Task: estimate the r2SCAN+D3(BJ) result for V₄Se₇S (P3m1) (remark: doubtful: it includes the strain energy of another functional's geometry).
Answer: mixing energy relative to VSe₂ and VS₂ in the P-3m1 structure -4.267 meV atom⁻¹